Computed values

Calculations on an O atom (bonded to 1 In, 1 Ga and 1 Zn; 2.97 Å from the defect) at an O vacancy holding one H (charge -1; as H on metal; the missing O was bonded to 2 Ga and 2 Zn; nearest metals Zn at 2.0 Å, Ga at 2.0 Å, Zn at 2.0 Å, Ga at 2.4 Å and Zn at 3.3 Å) in InGaZnO₄ in the amorphous phase with r2SCAN meta-GGA (remark: such values missed their lab check; a learned potential made the glass; metals trap two of the electrons, and in HSE06 such forms are almost never as stable as charge +1) yield a quadrupole coupling C_Q of ¹⁷O of 4.87 MHz and a field-gradient asymmetry η of 0.39.